formula	space group	case	functional	remark	computed bandgap [eV]
Ba$_{2}$LaSbO$_{6}$	C2/m, no. 12	under an applied pressure of 6 GPa	HSE06@PBE	-	6.20
MgGe2PbO5	P3m1	-	optB88-vdW	doubtful: the gap is so narrow that the bands may be crossed or inverted	0.04